{"compound": "Zn5Se4Te", "space_group": "I-4m2", "system": "+2% biaxial strain in the (100) plane", "method": "DFT-HSE06", "theoretical lowest direct bandgap [eV]": 1.717, "total energy per atom referenced to zero strain [meV per atom]": 6.720, "mean biaxial stress (tension positive) [GPa]": 2.180}